First-principles data

## Y6GaAs2, (10-10) film, about 14 Å thick (on the ordered crystal's own axes), with Lu for the outermost Y
HSE12s results
DOS near E_F (about ±0.2 eV): 0.809 states/eV per atom

## CaLa4Zn5 (space group P4/mmm), (101) surface, 10.8 Å film
BLYP results
remark: doubtful
DOS near E_F (about ±0.2 eV): 1.011 states/eV per atom

## orthorhombic Ca-La-Ir-Cu compound CaLaIrCu (space group Amm2), (010) surface plane, 10.1 Å thick
r²SCAN+SOC results
DOS near E_F (about ±0.2 eV): 0.652 states/eV per atom

## orthorhombic Pd-Bi compound Pd₃Bi (space group Pmma), (100) surface plane, 16.4 Å thick
HSE12 results
DOS near E_F (about ±0.2 eV): 0.349 states/eV per atom

## rhombohedral bismuth gallium tin telluride BiGaSnTe (space group R3m)
LDA (VWN) results
DOS near E_F (about ±0.2 eV): 0.123 states/eV per atom

## Co2NiCu3 (space group P3m1), (11-20) surface, 4.9 Å film
vdW-DF-cx results
DOS near E_F (about ±0.2 eV): 1.016 states/eV per atom
largest on-site spin moment: 1.865 μ_B

## Rh, thin film exposing the (0001) face, thickness ~13 Å, Pd replacing the outermost Rh atoms
GGA-PBEsol results
DOS near E_F (about ±0.2 eV): 1.741 states/eV per atom

## Al2Cu, (010) film, about 8 Å thick ({110} on the underlying cubic axes), with Ru for the outermost Cu
MS-B86bl results
remark: doubtful
DOS near E_F (about ±0.2 eV): 0.369 states/eV per atom

## Pd5Se (space group C2/m)
r²SCAN+SOC results
DOS near E_F (about ±0.2 eV): 0.736 states/eV per atom

## RuIr (space group Pmma)
HLE17 results
DOS near E_F (about ±0.2 eV): 1.094 states/eV per atom
average band velocity magnitude at E_F: 4.513 10⁵ m/s

## orthorhombic Y-Ir compound Y₃Ir (space group Pnma), (100) surface plane, 7.2 Å thick
TM results
DOS near E_F (about ±0.2 eV): 1.394 states/eV per atom

## trigonal Pt-Cu-Al compound PtCuAl (space group P3̄m1)
GGA-PBEsol results
DOS near E_F (about ±0.2 eV): 0.309 states/eV per atom
C11: 272.8 GPa
C12: 159.0 GPa
C13: 103.4 GPa
C33: 297.2 GPa
C44: 29.85 GPa